orthorhombic F3Sb (No. 19) by r2SCAN → occupation n_5s per Sb atom 1.7, occupied Sb 5s band center relative to the valence band maximum -4.80 eV, occupation n_5p per Sb atom 1.1, occupied Sb 5p band center relative to the valence band maximum -3.45 eV, occupation n_2p per F atom 5.6, occupied F 2p band center relative to the valence band maximum -3.19 eV
monoclinic GeLa6P2Se3 (No. 12) by r2SCAN+rVV10 → occupation n_5d per La atom 2.0, occupation n_4f per La atom 0.2, occupied La 4f band center relative to the Fermi level -2.22 eV, occupation n_4s per Ge atom 1.3, occupied Ge 4s band center relative to the Fermi level -7.58 eV, occupation n_4p per Ge atom 3.0
monoclinic K2SSnTe2 (No. 12) by r2SCAN+rVV10 → occupation n_3p per K atom 6.0, occupied K 3p band center relative to the valence band maximum -13.88 eV, occupation n_5s per Sn atom 1.3, occupied Sn 5s band center relative to the valence band maximum -8.08 eV, occupation n_5p per Sn atom 2.2, occupation n_5s per Te atom 1.8
monoclinic CuFeLaO6Zn (No. 7) by r2SCAN+U → occupation n_5d per La atom 1.2, occupied La 5d band center relative to the valence band maximum -3.10 eV, occupation n_4f per La atom 0.2, occupied La 4f band center relative to the valence band maximum -2.05 eV, occupation n_3d per Cu atom 9.1, occupied Cu 3d band center relative to the valence band maximum -3.91 eV
Ba3Pd4Al4 (Cmcm) by r2SCAN → occupation n_5p per Ba atom 6.0, occupied Ba 5p band center relative to the Fermi level -14.05 eV, occupation n_4d per Pd atom 9.5, occupied Pd 4d band center relative to the Fermi level -3.26 eV, occupation n_3p per Al atom 2.4, occupied Al 3p band center relative to the Fermi level -2.78 eV
monoclinic AlGa2Te3 (No. 12) by r2SCAN+rVV10 → occupation n_4s per Ga atom 1.2, occupied Ga 4s band center relative to the valence band maximum -6.35 eV, occupation n_4p per Ga atom 1.9, occupation n_3p per Al atom 1.9, occupation n_5s per Te atom 1.7, occupied Te 5s band center relative to the valence band maximum -11.10 eV
BaCoIrP2 (I-4m2) by r2SCAN → occupation n_5p per Ba atom 6.0, occupied Ba 5p band center relative to the Fermi level -14.14 eV, occupation n_3d per Co atom 8.0, occupied Co 3d band center relative to the Fermi level -2.28 eV, occupation n_5d per Ir atom 8.0, occupied Ir 5d band center relative to the Fermi level -4.44 eV
triclinic C17H14Cl2O4 (No. 2) by r2SCAN+rVV10 → occupation n_2p per C atom 2.7, occupied C 2p band center relative to the valence band maximum -4.44 eV, occupation n_1s per H atom 0.7, occupied H 1s band center relative to the valence band maximum -5.21 eV, occupation n_2p per O atom 4.4, occupied O 2p band center relative to the valence band maximum -4.71 eV
LaNi2RuGa4 (R-3m) by r2SCAN → occupation n_4d per Ru atom 7.6, occupied Ru 4d band center relative to the Fermi level -2.54 eV, occupation n_4s per Ga atom 1.1, occupied Ga 4s band center relative to the Fermi level -6.96 eV, occupation n_4p per Ga atom 2.2, occupied Ga 4p band center relative to the Fermi level -3.53 eV
C7H8N2O (C2/c) by r2SCAN+rVV10 → occupation n_2p per C atom 2.7, occupied C 2p band center relative to the valence band maximum -5.07 eV, occupation n_1s per H atom 0.7, occupied H 1s band center relative to the valence band maximum -5.74 eV, occupation n_2p per O atom 4.7, occupied O 2p band center relative to the valence band maximum -2.96 eV
ScPd4Ga3 (R-3m) by r2SCAN → occupation n_4p per Ga atom 2.2, occupied Ga 4p band center relative to the Fermi level -3.81 eV
V4Cr2Ga3C3 (C2/c) by r2SCAN → occupation n_3d per V atom 3.9, occupied V 3d band center relative to the Fermi level -2.65 eV, occupation n_3d per Cr atom 5.1, occupied Cr 3d band center relative to the Fermi level -2.53 eV, occupation n_4s per Ga atom 1.1, occupied Ga 4s band center relative to the Fermi level -6.60 eV
Rh2GaAl (Pmma) by r2SCAN → occupation n_4d per Rh atom 8.5, occupied Rh 4d band center relative to the Fermi level -3.50 eV, occupation n_4s per Ga atom 1.0, occupied Ga 4s band center relative to the Fermi level -8.50 eV, occupation n_4p per Ga atom 2.1, occupied Ga 4p band center relative to the Fermi level -5.02 eV
tetragonal Cu2RhZn5 (No. 139) by r2SCAN → occupation n_4d per Rh atom 8.9, occupied Rh 4d band center relative to the Fermi level -2.58 eV, occupation n_3d per Cu atom 9.8, occupied Cu 3d band center relative to the Fermi level -3.48 eV, occupation n_3d per Zn atom 10, occupied Zn 3d band center relative to the Fermi level -7.79 eV
K2NaSnAs2 (Ibam) by r2SCAN+rVV10 → occupation n_3p per K atom 6.0, occupied K 3p band center relative to the Fermi level -15.60 eV, occupation n_5s per Sn atom 1.6, occupied Sn 5s band center relative to the Fermi level -7.17 eV, occupation n_5p per Sn atom 2.2, occupation n_4s per As atom 1.7
Zr2CuAs4 (P-4m2) by r2SCAN → occupation n_4d per Zr atom 3.0, occupied Zr 4d band center relative to the Fermi level -3.26 eV, occupation n_3d per Cu atom 9.7, occupied Cu 3d band center relative to the Fermi level -3.63 eV, occupation n_4s per As atom 1.6, occupied As 4s band center relative to the Fermi level -11.56 eV
triclinic C16H17NO6 (No. 2) by r2SCAN+rVV10 → occupation n_2p per C atom 2.7, occupied C 2p band center relative to the valence band maximum -4.95 eV, occupation n_1s per H atom 0.7, occupied H 1s band center relative to the valence band maximum -5.27 eV, occupation n_2p per O atom 4.4, occupied O 2p band center relative to the valence band maximum -3.92 eV
tetragonal BaIn3Pd (No. 107) by r2SCAN → occupation n_5p per In atom 2.2, occupied In 5p band center relative to the Fermi level -2.43 eV
monoclinic BeBr4InNa (No. 11) by r2SCAN+rVV10 → occupation n_5s per In atom 1.9, occupied In 5s band center relative to the valence band maximum -2.10 eV, occupation n_5p per In atom 0.7, occupation n_4p per Br atom 5.4, occupied Br 4p band center relative to the valence band maximum -2.24 eV
orthorhombic AlTeY2 (No. 63) by r2SCAN+rVV10 → occupation n_4d per Y atom 2.1, occupied Y 4d band center relative to the Fermi level -2.16 eV, occupation n_3p per Al atom 2.4, occupied Al 3p band center relative to the Fermi level -1.73 eV, occupation n_5s per Te atom 1.6, occupied Te 5s band center relative to the Fermi level -12.41 eV
NiRhPtZn (F-43m) by r2SCAN → occupation n_3d per Zn atom 10, occupied Zn 3d band center relative to the Fermi level -7.25 eV
Ca2Pd3Bi (R-3m) by r2SCAN → occupation n_4d per Pd atom 9.5, occupied Pd 4d band center relative to the Fermi level -2.96 eV, occupation n_6s per Bi atom 1.7, occupied Bi 6s band center relative to the Fermi level -11.71 eV, occupation n_6p per Bi atom 3.8, occupied Bi 6p band center relative to the Fermi level -3.74 eV
cubic HPaRu3 (No. 221) by r2SCAN → occupation n_6d per Pa atom 3.1, occupied Pa 6d band center relative to the Fermi level -2.99 eV, occupation n_5f per Pa atom 1.7, occupied Pa 5f band center relative to the Fermi level -1.65 eV, occupation n_4d per Ru atom 7.2, occupied Ru 4d band center relative to the Fermi level -2.36 eV
trigonal GeO6TeZn (No. 163) by r2SCAN → occupation n_3d per Zn atom 10, occupied Zn 3d band center relative to the valence band maximum -3.83 eV, occupation n_4s per Ge atom 0.6, occupied Ge 4s band center relative to the valence band maximum -7.56 eV, occupation n_4p per Ge atom 0.9, occupied Ge 4p band center relative to the valence band maximum -4.49 eV
monoclinic C22H18Br2N2O8 (No. 12) by r2SCAN+rVV10 → occupation n_2p per N atom 3.9, occupied N 2p band center relative to the valence band maximum -7.42 eV, occupation n_4p per Br atom 5.0, occupied Br 4p band center relative to the valence band maximum -1.83 eV
triclinic Li2Mo2NpO10 (No. 2) by r2SCAN+U → occupation n_2p per O atom 4.7, occupied O 2p band center relative to the valence band maximum -2.20 eV
tetragonal Er11Ge4In6 (No. 139) by r2SCAN → occupation n_5d per Er atom 2.0, occupied Er 5d band center relative to the Fermi level -1.89 eV, occupation n_5s per In atom 1.1, occupied In 5s band center relative to the Fermi level -5.62 eV, occupation n_5p per In atom 2.4, occupied In 5p band center relative to the Fermi level -2.06 eV
tetragonal Al2CuLaSi (No. 107) by r2SCAN → occupation n_5d per La atom 2.4, occupied La 5d band center relative to the Fermi level -2.81 eV, occupation n_4f per La atom 0.2, occupied La 4f band center relative to the Fermi level -2.06 eV, occupation n_3d per Cu atom 9.7, occupied Cu 3d band center relative to the Fermi level -4.05 eV
monoclinic FePO4·H2O (No. 15) by r2SCAN+U → occupation n_2p per O atom 5.1, occupied O 2p band center relative to the valence band maximum -3.48 eV
triclinic CoO8P2Sb (No. 2) by r2SCAN+U → occupation n_3p per P atom 1.1, occupied P 3p band center relative to the valence band maximum -6.08 eV, occupation n_2p per O atom 5.0, occupied O 2p band center relative to the valence band maximum -3.93 eV
tetragonal SbSn5Y8 (No. 82) by r2SCAN → occupation n_5s per Sb atom 1.5, occupied Sb 5s band center relative to the Fermi level -10.00 eV, occupation n_5p per Sb atom 3.8, occupied Sb 5p band center relative to the Fermi level -3.15 eV
monoclinic Pt2Sn2TiZr (No. 6) by r2SCAN → occupation n_5s per Sn atom 1.4, occupied Sn 5s band center relative to the valence band maximum -7.64 eV, occupation n_5p per Sn atom 3.1, occupied Sn 5p band center relative to the valence band maximum -2.76 eV